DFT results

formula	symmetry	functional	result	lab value
Ag2CaSrCl6	R3	r²SCAN	density 3.434 g/cm³; mean distance to the nearest neighbour 2.713 Å; lattice constant a 6.984 Å; lattice constant c 19.10 Å; mean distance from the Sr site to its 6 nearest neighbours 2.897 Å	-
tantalum arsenide TaAs2	P6_422	GGA-PBEsol	density 11.18 g/cm³; mean distance to the nearest neighbour 2.772 Å; lattice constant a 4.834 Å; lattice constant c 7.285 Å; mean distance from the As site to its 14 nearest neighbours 2.975 Å	TaAs2 (NbAs2 type, C2/m): density 10.34 g/cm³ (X-ray density, X-ray diffraction)